Calculated properties

r2SCAN+rVV10 gives the reaction SiCl2(g) + H* → SiHCl2* (insertion in a surface bond) at a surface Si atom on biaxially strained H-covered Si(001)-(2×1), ε = +3.0% (2.51 nm² cell) a ΔZPE‡ (transition state minus adsorbed state) of -0.02 eV, a ZPE correction to the apparent activation barrier, measured from the separated reactants of -0.01 eV, a ΔE_ZPE of adsorption, prior to reaction of 0.01 eV and a change in the product's energy relative to the separated reactants on including ZPE of 0.07 eV.

RPBE on r2SCAN geometries predicts that an excess Zr atom in non-crystalline TiN (relaxed from the largest voids, mean over sites) (remark: not checked against measurements; a learned potential made the glass; the glass settled further at some sites) has a solution energy relative to bulk Zr of -1.04 eV.

r2SCAN gives N(i) in indium gallium zinc oxide (InGaZnO4) (P2/m) (with its cations ordered, in the lowest form on its migration path) (remark: a rival form or path lies close; not checked against measurements) a lowest principal elastic dipole moment at charge -1 and EF = Ev (positive sign: defect expands the lattice) of 3.2 eV, a middle of the three eigenvalues of the elastic dipole P, charge state q = -1, Fermi level pinned at the VBM, P > 0 for expansion of 12.5 eV and a largest principal elastic dipole component, q = -1, Fermi level referenced to and set at the VBM (positive sign for lattice dilation) of 21.4 eV.

HISS gives near-interfacial V_O defect with one H atom added, a-Al2O3 on a-InGaZnO4 (1.4 Å into the amorphous Al2O3 from interface 2) (remark: one site in one model; not checked against measurements) a dissociation energy for release of a free H atom, defect charge q = +1 in both initial and final states of 4.20 eV.

r2SCAN predicts that an In atom (neighbours O at 2.09, 2.10, 2.13, 2.25, 2.33 and 2.56 Å; nearest metal Zn at 3.21 Å; 3.46 Å from the defect) at interstitial H (charge 0; as H on metal; nearest metals Zn at 1.6 Å, Zn at 2.1 Å, Zn at 2.8 Å, Zn at 3.2 Å and In at 3.3 Å) in amorphous In-Ga-Zn-O (In:Ga:Zn = 1:1:2) (remark: a learned potential made the glass; the structure isn't a minimum in HSE06; this method's Ga and In couplings were 30 to 70% too small in two measured radicals; the isotropic part lacks core polarization; this form is never the stable one in HSE06) has a Fermi contact term for ¹¹⁵In of -21.6 MHz, a ¹¹⁵In HFCC (smallest-magnitude principal component) of -21.3 MHz, a second-strongest principal hyperfine coupling to the indium-115 nucleus of -21.7 MHz and a ¹¹⁵In hyperfine coupling tensor principal component (largest in magnitude) of -22.0 MHz.

HSE06 on r2SCAN geometries predicts that a Ga atom (bonded to 4 O; 2.59 Å from the defect) at interstitial H (charge -1; as a hydroxyl; nearest metals Ga at 2.4 Å, Ga at 2.6 Å, Zn at 2.6 Å, In at 2.7 Å and In at 2.8 Å) in amorphous In-Ga-Zn-O (In:Ga:Zn = 5:1:3) (remark: such values missed their lab check; a learned potential made the glass; it may ionize in a larger cell; metals trap two of the electrons, and in HSE06 such forms are almost never as stable as charge +1; includes a lasting rearrangement of the glass) has a nuclear quadrupole coupling constant C_Q of ⁷¹Ga of 15.8 MHz.

r2SCAN predicts that an In atom (with a share of the trapped electrons; neighbours O at 2.13, 2.20, 2.25 and 2.26 Å; nearest metal In at 2.97 Å; 1.69 Å from the defect) at an O vacancy (charge 0; the missing O was bonded to 2 In and 1 Zn; nearest metals In at 1.7 Å, Zn at 1.7 Å, In at 1.8 Å, Zn at 3.4 Å and Zn at 3.5 Å) in amorphous indium zinc oxide with an atomic In:Zn ratio of 1:1 (remark: a learned potential made the glass) has a change in atomic-sphere s occupancy Δns (same atom, with the defect minus without) of 0.10.

harmonic transition-state theory on r2SCAN+rVV10//rev-vdW-DF2 predicts that the reaction Al(dmap)I2* → AlI2* + dmap* on Al/Ni-terminated NiAl(110) (dmap: 1-dimethylamino-2-propoxide) (remark: the same calculation in rev-vdW-DF2 missed its lab check on barriers; the barrier may be far too high, as the path may not begin at the reactant's lowest pose; DFT didn't follow the whole path) has a log10 of the site-normalized backward rate constant in s⁻¹ at unit coverages, 300 °C of 7.5 and a log10 of the reaction probability per incident gas molecule at 300 °C of 0.0.